DFT results

compound, space group, case, method, remark, computed bandgap [eV], lab value
WCrSe4, P-6m2, +1.5% shear strain between [1-100] and [0001], GW (G0W0 from PBE), -, 0.9, -
MgAl2HfO6, P4/mmm, -, HSE06@PBE, -, 3.8, -
PbZrO3, P4mm, -, HSE06@PBE, -, 3.2, -
ScCu2InO4, P-3m1, -, WC, -, 0.7, -
ordered Zr0.5Ti0.5S2, P-3m1, -, PBEsol+U, doubtful: the gap is so narrow that the bands may be crossed or inverted, 0.1, -
ZnSnO2, P4mm, at 3 GPa, GLLB-SC, -, 2.2, -
Nb3IrSi4, Pm, -, DFT-PBE, -, 0.0, -
AlIn2GaO6, R3, on the lattice of ScIn2GaO6, DFT-PBEsol, -, 1.3, -
N-phase NaNbO3, -, -, PW91, -, 2.8, NaNbO3 (Pbcm): band gap = 3.4 eV (photoconductivity)
ordered InP0.8As0.2, Imm2, -, DFT-PBEsol, doubtful: the gap is so narrow that the bands may be crossed or inverted, 0.1, -
HfTa3C2N2, P3m1, -, r2SCAN+rVV10, -, 0.0, -
HgTe, I-4m2, -, DFT-PBE, -, 0.0, "HgTe (zincblende, F-43m): band gap = 0.0 eV (298 K, zero-gap, direct)"
ordered Ba0.5Sr0.5Ga4, C2/m, +2% uniaxial strain along [100], DFT-PBE, -, 0.0, -
CsPbBr2I, Amm2, +3% uniaxial strain along [100], HSE06@PBE, -, 2.0, -
K2Li2GeSe4, Fddd, -, HSEsol, -, 2.2, -
Si8CGe7, Amm2, -1% uniaxial strain along [100], DFT (LDA), -, 0.0, -